Simulation summary

Task: estimate the optB88-vdW//r2SCAN+rVV10 result for the reaction [C6H6N]* + SiH3(NSi2H6) → NSi2H6* + [C6H6N]SiH3 at a full inhibitor layer of aniline (bound by aniline → C6H6N* + ½ H2; 5.4 per nm²), less one molecule per cell, on bare Cu(111) (1.48 nm² cell) (remark: not checked against measurements; a higher saddle may lie on the way; the top may be a constrained point on the way into the layer).
Answer: transition-state energy (relative to the separated reactants) 2.16 eV

Task: estimate the HSE06-D3(BJ)//r2SCAN+rVV10 result for the reaction [C6H4FN]H* + Hf(NMe2)4 → [C6H4FN]Hf(NMe2)3* + HNMe2 (Hf(NMe2)4 = tetrakis(dimethylamido)hafnium) at a full inhibitor layer of FC6H4NH2 (bound by FC6H4NH2 + OH* → C6H5NF* + H2O; 3.3 per nm²), less one molecule per cell, on non-crystalline HfO2 with 6.7 surface OH groups per square nanometer (surface cell area 1.19 nm²) (remark: not checked against measurements; one patch of a glass that a learned potential made).
Answer: transition-state energy (relative to the separated reactants) -0.18 eV and activation barrier (from the adsorbed state) 1.13 eV

Task: estimate the optB88-vdW//r2SCAN+rVV10 result for the reaction Hf(NMe2)4 → Hf(NMe2)3* + NMe2* (Hf(NMe2)4 = tetrakis(dimethylamido)hafnium) at a full inhibitor layer of aniline (bound by aniline → C6H6N* + ½ H2; 3.5 per nm²) on W(110), with half a layer of O in threefold hollows (2×1) (1.70 nm² cell) (remark: not checked against measurements; from a constrained structure, not a true saddle; the inhibitors move aside, over an unknown barrier).
Answer: transition-state energy (relative to the separated reactants) 1.63 eV and activation barrier (from the adsorbed state) 2.43 eV

Task: estimate the optB88-vdW//r2SCAN+rVV10 result for the reaction [C6H17N2Si]* + HfCp2Me2 → Me* + [C6H17N2Si]Hf(C5H5)2Me* (HfCp2Me2 = bis(cyclopentadienyl)dimethylhafnium) at a full inhibitor layer of bis(dimethylamino)dimethylsilane (bound by SiMe2(NMe2)2 → SiC6H17N2* + ½ H2; 1.9 per nm²), less one molecule per cell, on bare Ru(0001) (1.57 nm² cell) (remark: not checked against measurements; from a constrained structure, not a true saddle).
Answer: transition-state energy (relative to the separated reactants) 0.52 eV and activation barrier (from the adsorbed state) 1.74 eV

Task: estimate the optB88-vdW//r2SCAN+rVV10 result for the reaction Mo(cht)(CO)3 → Mo(cht)(CO)2* + CO* (and then CO leaves to the gas; Mo(cht)(CO)3 = tricarbonyl(cycloheptatriene)molybdenum) at a full inhibitor layer of bis(dimethylamino)dimethylsilane (bound by SiMe2(NMe2)2 → SiC4H12N* + C2H6N*; 1.1 per nm²), less one molecule per cell, on pristine TiN(100) (surface cell area 1.78 nm²) (remark: not checked against measurements; a spectator ligand has slipped on or left its metal).
Answer: transition-state energy (relative to the separated reactants) -1.46 eV, activation barrier (from the adsorbed state) 0.47 eV and shift of the transition-state energy by the inhibitor (inhibited less uninhibited surface, each at its best site) -0.61 eV

Q: What does optB88-vdW//r2SCAN+rVV10 give for the reaction [C2H3O2]* + CoCp(CO)2 → [C2H3O2]Co(C5H5)(CO)* + CO (CoCp(CO)2 = dicarbonyl(cyclopentadienyl)cobalt) at a full inhibitor layer of acetic acid (bound by AcOH + OH* → C2H3O2* + H2O; 3.4 per nm²), less one molecule per cell, on non-crystalline SiO2 with 4.1 surface OH groups per square nanometer (surface cell area 1.45 nm²) (remark: not checked against measurements; an unconfirmed saddle; one patch of a glass that a learned potential made; the slab has a lower form)?
A: The transition-state energy (relative to the separated reactants) is 1.06 eV and the activation barrier (from the adsorbed state) is 1.88 eV.